{"formula": "intermediate in the aqueous cleavage of the Si-Si bond of SiH2-SiH2 in the ring SiH2(SiH2)3 (a cluster model of amorphous silicon) by OH⁻", "case": "3 further explicit waters, etchant at 1 mol/L, direct path with no adduct; at this point: with the bond broken and a new group on the center", "xc": "ωB97M-V/SMD//B3LYP-D4", "q_IAO(central Si) [e]": 0.85, "net atomic charge of the leaving Si from IAO population analysis [e]": -0.37, "Si–O Wiberg index for the newly created bond": 0.74}
{"formula": "the second intermediate in the aqueous cleavage of the Si-As bond of SiH2(OH)-AsH2 (a cluster model of arsenic-doped silicon) by OH⁻", "case": "3 further explicit waters, etchant at 1 mol/L, associative path; at this point: with the bond broken and a new group on the center", "xc": "ωB97M-V/SMD//B3LYP-D4", "q_IAO(central Si) [e]": 1.37, "net atomic charge of the leaving As from IAO population analysis [e]": -0.63}
{"formula": "second intermediate in the aqueous cleavage of the Si-Si bond of SiF-Si across the dimer of a nine-atom cage cut from Si(100) and capped with H (a cluster model of silicon) by OH⁻", "case": "3 further explicit waters, etchant at 1 mol/L, associative path; at this point: with the bond broken and a new group on the center", "xc": "ωB97M-V/SMD//B3LYP-D4", "q_IAO(central Si) [e]": 1.14, "net atomic charge of the leaving Si from IAO population analysis [e]": -0.43, "Si–O Wiberg index for the newly created bond": 0.80}
{"formula": "third transition state in the aqueous cleavage of the Si-Si bond of SiH(GeH3)(SiH3)-SiH3 (a cluster model of SiGe) by OH⁻", "case": "3 further explicit waters, etchant at 1 mol/L, associative path; at this point: H transfer", "xc": "ωB97M-V/SMD//B3LYP-D4", "q_IAO(central Si) [e]": 0.71, "net atomic charge of the leaving Si from IAO population analysis [e]": -0.08}